Compound; Symmetry; System; Functional; Result
B2 LuAu; Pm-3m; +1% biaxial strain in the (001) plane; WC; "density of electronic states g(E) within roughly 0.2 eV on either side of the Fermi level 0.480 states/eV per atom; mean Fermi velocity ⟨v_F⟩ 7.182 10⁵ m/s; mean in-plane stress σ_∥ (positive = tensile) 0.458 GPa"
Sn3Ge4Si3; R3m; +5.4% shear strain between [1-100] and [0001]; PET-OMat-S (machine-learned potential); "ΔE vs. the undeformed cell 7.276 meV per atom; σ_shear 1.601 GPa"